First-principles data

When the C + Hf system (two neutral atoms in free space) (lowest electronic state found, relative to the separate atoms) is calculated with scalar-relativistic Hartree-Fock (remark: not checked against measurements; lacks spin-orbit coupling, which matters here), the V(r = 0.8 Å) is 122.9 eV, the V(r = 0.9 Å) is 71.86 eV, the V(r = 1 Å) is 41.98 eV, the V(r = 1.1 Å) is 24.28 eV, the V(r = 1.2 Å) is 13.81 eV and the V(r = 1.3 Å) is 7.411 eV. When the Cu + Lu system (two neutral atoms in free space) (lowest electronic state found, relative to the separate atoms) is calculated with scalar-relativistic Hartree-Fock (remark: not checked against measurements), the V(r = 0.35 Å) is 7353.6 eV, the V(r = 0.4 Å) is 4934.3 eV, the V(r = 0.45 Å) is 3425.5 eV, the V(r = 0.5 Å) is 2447.1 eV, the V(r = 0.6 Å) is 1311.3 eV and the V(r = 0.7 Å) is 711.1 eV. We ran scalar-relativistic PBE0 on the C + Mn system (two neutral atoms in free space) (lowest electronic state found, relative to the separate atoms) (remark: not checked against measurements) and found that its V(r = 0.8 Å) is 53.11 eV, its V(r = 0.9 Å) is 27.98 eV, its V(r = 1 Å) is 14.12 eV, its V(r = 1.1 Å) is 6.239 eV, its V(r = 1.2 Å) is 1.692 eV and its V(r = 1.3 Å) is -0.853 eV. We ran scalar-relativistic r²SCAN on the Li + Ni system (two neutral atoms in free space) (lowest electronic state found, relative to the separate atoms) (remark: not checked against measurements) and found that its V(r = 0.3 Å) is 713.7 eV, its V(r = 0.35 Å) is 480.6 eV, its V(r = 0.4 Å) is 336.7 eV, its V(r = 0.45 Å) is 243.8 eV, its V(r = 0.5 Å) is 180.8 eV and its V(r = 0.6 Å) is 102.8 eV. When the Ar + Mn system (two neutral atoms in free space) (lowest electronic state found, relative to the separate atoms) is calculated with scalar-relativistic CCSD(T) (remark: not checked against measurements), the V(r = 0.6 Å) is 523.3 eV, the V(r = 0.7 Å) is 300.9 eV, the V(r = 0.8 Å) is 175.7 eV, the V(r = 0.9 Å) is 110.5 eV, the V(r = 1 Å) is 74.74 eV and the V(r = 1.1 Å) is 50.40 eV. We ran scalar-relativistic PBE0 on an isolated pair of neutral C and Cu atoms (lowest electronic state found, relative to the separate atoms) (remark: not checked against measurements) and found that its V(r = 0.4 Å) is 703.1 eV, its V(r = 0.45 Å) is 507.5 eV, its V(r = 0.5 Å) is 362.4 eV, its V(r = 0.6 Å) is 187.3 eV, its V(r = 0.7 Å) is 101.7 eV and its V(r = 0.8 Å) is 57.95 eV. We ran scalar-relativistic PBE0 on the Fe + Ru system (two neutral atoms in free space) (lowest electronic state found, relative to the separate atoms) (remark: not checked against measurements) and found that its V(r = 0.25 Å) is 11567.3 eV, its V(r = 0.3 Å) is 7441.0 eV, its V(r = 0.35 Å) is 4988.4 eV, its V(r = 0.4 Å) is 3471.1 eV, its V(r = 0.45 Å) is 2476.0 eV and its V(r = 0.5 Å) is 1813.9 eV. We ran scalar-relativistic PBE0 on the B + In system (two neutral atoms in free space) (lowest electronic state found, relative to the separate atoms) (remark: not checked against measurements) and found that its V(r = 0.9 Å) is 68.93 eV, its V(r = 1 Å) is 44.51 eV, its V(r = 1.1 Å) is 29.28 eV, its V(r = 1.2 Å) is 19.28 eV, its V(r = 1.3 Å) is 12.48 eV and its V(r = 1.4 Å) is 7.752 eV. We ran scalar-relativistic PBE0 on the O + P system (two neutral atoms in free space) (lowest electronic state found, relative to the separate atoms) (remark: not checked against measurements) and found that its V(r = 0.8 Å) is 67.98 eV, its V(r = 0.9 Å) is 34.24 eV, its V(r = 1 Å) is 14.78 eV, its V(r = 1.1 Å) is 3.912 eV, its V(r = 1.2 Å) is -1.892 eV and its V(r = 1.3 Å) is -4.739 eV. We ran scalar-relativistic PBE0 on the K + Ru system (two neutral atoms in free space) (lowest electronic state found, relative to the separate atoms) (remark: not checked against measurements) and found that its V(r = 2 Å) is 1.015 eV, its V(r = 2.2 Å) is 0.266 eV, its V(r = 2.4 Å) is -0.289 eV and its V(r = 2.6 Å) is -0.675 eV. We ran scalar-relativistic CCSD(T) on an isolated pair of neutral He and Se atoms (lowest electronic state found, relative to the separate atoms) (remark: not checked against measurements) and found that its V(r = 0.7 Å) is 56.07 eV, its V(r = 0.8 Å) is 32.93 eV, its V(r = 0.9 Å) is 19.59 eV, its V(r = 1 Å) is 11.88 eV, its V(r = 1.1 Å) is 7.444 eV and its V(r = 1.2 Å) is 4.883 eV. We ran scalar-relativistic Hartree-Fock on an isolated pair of neutral Ba and Pb atoms (lowest electronic state found, relative to the separate atoms) (remark: not checked against measurements; lacks spin-orbit coupling, which matters here) and found that its V(r = 2 Å) is 11.51 eV, its V(r = 2.2 Å) is 6.048 eV, its V(r = 2.4 Å) is 3.245 eV, its V(r = 2.6 Å) is 1.112 eV and its V(r = 2.8 Å) is -0.158 eV.